r²SCAN gives RbPtO6I (space group P312) ((11-20) biaxial strain, ε = -1.6%) a unit-cell edge length a of 5.141 Å, a unit-cell parameter c of 6.306 Å, a density ρ of 5.717 g cm⁻³, a mean NN distance of 2.021 Å, a smallest first-neighbour distance of rubidium of 2.823 Å and a longest Rb–X distance (X = first-shell neighbor) of 2.831 Å.